DFT results

Formula, Space group, System, Method, Remark, Result
4H-SiC, P63mc, "B on C's site next to F on C's site, 4H polytype, charge +1, spin 1/2, on the quasi-cubic site of C and the quasi-cubic site of C, about C1 symmetry, nucleus: Si with 3 C at 1.84 to 1.86 Å, with the most spin", hybrid DFT (HSE06), this charge is never the stable one; the isotropic part lacks core polarization, ²⁹Si isotropic hyperfine coupling constant -168 MHz; anisotropic part b of the silicon-29 hyperfine interaction (where A∥ = a + 2b) -44.6 MHz
a-SiO2 (4.1 OH/nm²), -, "inhibitor layer of trimethoxy(propyl)silane (bound by Si(nPr)(OMe)3 + H* → SiC5H13O2* + CH4O), supercell area of 1.45 nm²", rev-vdW-DF2//r²SCAN+rVV10, r2SCAN+rVV10 missed its lab check on layers' densities and losses; one patch of a glass that a learned potential made; the slab has a lower form; this layer may not form, "saturation uptake per unit area, until sites run out or further molecules gain over 0.6 eV less than the first 2.1 molecules per nm²"
clean Cu(111), -, "reaction SiH2I2 → SiHI2* + H*, supercell area of 0.88 nm²", r²SCAN+rVV10, this method missed its lab check on barriers; the adsorbed molecule has a nearly broken bond, "ETS − EIS, with the adsorbed state as initial state (IS) 1.31 eV"
diamond cubic elemental silicon, -, "interstitial Pt, charge +1, spin 1/2, about C2h symmetry, nucleus: Si with 4 Si at 2.32 to 2.60 Å and 1 Pt at 2.41 Å, 2.6 Å from the atom with the most spin, mean of 4 alike", hybrid DFT (HSE06), probably depends on the cell's size, net spin within the atom's Voronoi cell 0.027 electrons; p-projected spin magnetization within the atom's PAW sphere 0.008 electrons; d-orbital spin population in the atom's PAW sphere 0.003 electrons